First-principles data

According to r2SCAN + harmonic transition-state theory, oxygen vacancy near the interface of silicon (001) with HfSiO4 (7.1 Å into the amorphous HfSiO4 from interface 1, the upper (001) face of Si against HfSiO4, total charge +1, reaction: H in the O vacancy → the vacancy + H on a nearby anion) (remark: one path at one site in one model; only H's modes are counted; no tunnelling; not checked against measurements) has a KIE (kH/kD) of the forward reaction at 125 °C of 2.6 and a KIE (kH/kD) of the forward reaction at 400 °C of 1.9.